First-principles data

| crystal | symmetry | functional | result |
|---|---|---|---|
| Sn$_4$Ag$_3$KGe$_3$Si$_3$As$_{12}$ | P1, no. 1 | r²SCAN+rVV10 | net magnetic moment μ 0.00 μB per atom |
| ordered CsSb$_{0.5}$As$_{0.5}$ | P2$_1$2$_1$2$_1$, no. 19 | r²SCAN+rVV10 | atomic volume 41.8 Å3/atom |